dissociation of adsorbed CH₃OH into adsorbed CH₃ and OH on Ru(0001) with 1.3 ethylbenzene (PhEt) molecules per nm² already adsorbed, 1.59 nm² cell, PhEt: ethylbenzene
functional: r2SCAN+rVV10//rev-vdW-DF2
remark: the same calculation in rev-vdW-DF2 missed its lab check on clean surfaces' barriers; only an estimate, as no saddle converged; the clean surface's cell may differ in width
change in apparent activation energy relative to the clean surface, both measured from the gas phase: -0.61 eV